Computed values

Compound & Space group & Case & Method & Remark & Result \\
\hline
orthorhombic Ni-Cu-Al compound NiCuAl$_2$(100) surface & Imm2 & 5.5 Å slab & PBE & - & work function 4.11 eV \\
rhombohedral Ga$_2$O$_3$ (gallium oxide) & R$\bar{3}$ & (11$\bar{2}$0) slab, 10.2 Å slab & PBE+D3 & doubtful: it includes the strain energy of another functional's geometry & surface energy 1.19 J/m² \\
orthorhombic CsPbBr$_3$(010) surface & Pnma & 9.1 Å slab & HSE06 & - & electron affinity 2.42 eV \\
cubic SnF$_2$ (tin fluoride) & Fm$\bar{3}$m & (111) slab, 10.0 Å slab & SevenNet-l3i5 (machine-learned potential) & - & surface energy 0.10 J/m² \\